crystal & symmetry & case & theory & remark & surface energy per unit area [J m⁻²] \\
\hline
tetragonal Co$_{3}$P & No. 129 & (100) surface plane & PBEsol & - & 2.49 \\
Ba4PdSb2 & I-42d & (100) surface & r²SCAN+rVV10 & - & 0.59 \\
Ag2CdGeS4 & I-42m & (001) surface & r2SCAN & may be polar & 1.10 \\
orthorhombic Sc$_{2}$S$_{3}$ & No. 70 & (001) surface plane & r2SCAN & - & 0.59 \\
CdBeTe2 & I-42d & (114) surface & r²SCAN+rVV10 & - & 0.60 \\
cubic B₄Se₃Zn(1 0 0) slab & P4̄3m, cubic & - & r2SCAN & - & 0.06 \\
hexagonal CrV$_{3}$N$_{4}$ & No. 187 & (10$\bar{1}$0) surface plane, spin-paired calculation & r2SCAN & - & 2.98 \\
tetragonal B₄PrRu₄(1 3 0) slab & P4₂/n, tetragonal & - & LDA & - & 2.52 \\
trigonal Ta$_{2}$VMn$_{3}$ & No. 164 & (01$\bar{1}$1) surface plane, spin-paired calculation & r2SCAN & - & 3.55 \\
sinoite (Si$_{2}$ON$_{2}$) & - & (221) surface plane & r2SCAN & may be polar & 2.62 \\
orthorhombic Be$_{2}$As$_{2}$O$_{7}$ & No. 31 & (110) surface plane & r2SCAN & - & 0.53 \\
triclinic Mg$_{2}$Ti$_{3}$O$_{8}$ & No. 2 & (110) surface plane & r2SCAN & - & 1.00 \\
tetragonal ScHf$_{2}$ZrOs$_{4}$ & No. 139 & (110) surface plane & r2SCAN & - & 2.78 \\
rhombohedral Ta$_{2}$NiBe$_{3}$ & No. 166 & (11$\bar{2}$0) surface plane & r2SCAN & - & 2.90 \\
rhombohedral TlLaSn$_{3}$Se$_{5}$ & No. 160 & (0001) surface plane & r2SCAN & - & 0.20 \\
MoB & Pnma & (001) surface & r2SCAN & - & 3.08 \\